Computed values

When the Si$_\text{C}$-Va$_\text{C}$ complex in 4H-SiC (polytype 4H, defect charge +2, local symmetry C1) is calculated with PBEsol at r²SCAN's lattice, the average Si–Si bond length over 4 bonds to the defect Si is 2.185 Å.